DFT results

AlTi4GeC2 [P-6m2, no. 187], +2.4% biaxial strain parallel to (0001); DFT (PBE); volume 14.2 Å³/atom
InNaO [P4/mmm], -2.4% biaxial strain in the (001) plane; DFT (PBEsol); density of states within about 0.2 eV of the Fermi level 0.215 states/eV per atom; mean Fermi velocity 5.803 10⁵ m/s; energy relative to the unstrained cell 6.509 meV/atom; mean in-plane stress, positive in tension -2.729 GPa
zinc pyroarsenate (Zn2As2O7) [C2/m, no. 12], +2% strain applied along the [010] axis; DFT (r2SCAN); calculated smallest direct gap 3.145 eV
ZrSiC2 [R3m, no. 160], +1.2% biaxial strain parallel to (0001); DFT (PBEsol) (remark: doubtful); mean electronic relative permittivity 14.34; long-wavelength refractive index (mean over directions) 3.787
Fe2CuBa2P4 [Ibam, no. 72]; DFT (PBE); volume 21.3 Å³/atom
Sn5Ge3O8 [Cm, no. 8], at p = 0.5 GPa; DFT (LDA); volume 15.3 Å³/atom
CoAuTl2Al2 [R-3m]; DFT (PBE); density 9.179 g/cm³; mean distance to the nearest neighbour 2.599 Å; lattice constant a 4.219 Å; lattice constant c 25.30 Å; mean distance from the Tl site to its 7 nearest neighbours 3.019 Å
Si2CSn [Pmm2, no. 25], at p = 12 GPa; r²SCAN+rVV10; density of states within about 0.2 eV of the Fermi level 0.222 states/eV per atom; mean Fermi velocity 9.179 10⁵ m/s
NbTa2Si6 [C222, no. 21], with the lattice vectors of Ta2NbGe6; DFT (PBEsol); density of states within about 0.2 eV of the Fermi level 0.395 states/eV per atom
anatase TiO2 [I41/amd]; hybrid DFT (HSE06); calculated smallest direct gap 3.973 eV [measured: smallest direct gap 3.5 eV (anatase)]
Mn2SrBa2O6 [I4/mmm, no. 139]; PBE+U; magnetic moment 0.73 μB/atom
Mo2S3Se [P3m1], -1% uniaxial strain along [0001]; PBE+D2; electron effective mass 0.56 m_e
Al3B3N5Sb [Amm2, no. 38]; PET-OMAD-S (machine-learned potential); volume 13.0 Å³/atom
ZrCoBi [F-43m], -1.5% uniaxial strain along [110]; PET-OMAD-S (machine-learned potential); lowest optical phonon at the zone centre (negative if imaginary) 177.2 cm⁻¹
Ga2In4Se5S, 2D form, biaxial in-plane strain ε = -1.5%; PBE+D3; hole mass (harmonic mean over directions) 2.620 m_e
Sn2Ni4Sr [I4/mcm, no. 140]; DFT (PBE); largest spin moment on one atom 0.000 μB